Q: What does DFT-HSE06 give for the (010) facet of Y2IrNi (Amm2) (11.6 Å thick film) (remark: doubtful: it includes the strain energy of another functional's geometry)?
A: The surface energy σ is 1.42 J/m².